r2SCAN + spin-orbit coupling predicts that YPtGe in Pnma (r2SCAN structure, axes b < a < c) has a mean Fermi velocity vF of 5.54 ×10⁵ m/s. DFT-PBEsol gives Al-doped rutile TiO₂ with 2 Al replacing Ti and 1 O vacancy per 16 formula units (lowest arrangement found, (110) film at -1% biaxial strain, space group Fmm2) (remark: not checked against measurements; the rutile cell can't hold a distortion that may lower it; for one orientation of the dopants) a strain energy referenced to the fully relaxed, stress-free cell of 9.4 meV per formula unit and a mean of the two in-plane principal stresses (tension taken as positive) of -5.0 GPa. r2SCAN+rVV10 predicts that H₂ on β-Si₃N₄(0001) with surface coverages of 6.0 OH/nm² and 6.0 NH/nm² (not dissociated, surface concentration 0.67E14 cm-2) (remark: the surface is metastable, as it has a lower form) has a deformation energy of the substrate of 0.00 eV, an adsorbate preparation energy of 0.00 eV, an interaction energy of the deformed adsorbate and surface of -0.07 eV, an Ec^nl contribution to E_ads of -0.04 eV, an adsorption ΔZPE of 0.06 eV and a highest harmonic wavenumber of the adsorbate of 4387 1/cm. rev-vdW-DF2//r2SCAN+rVV10 gives bis(cyclopentadienyl)dihydridomolybdenum adsorbed on a full inhibitor layer of butanethiol (bound by BuSH → C4H9S* + ½ H2; 5.9 per nm²), less one molecule per cell, on bare Mo(110) (1.54 nm² cell) (remark: not checked against measurements) an adsorption energy of the intact molecule, negative when bound of -0.48 eV.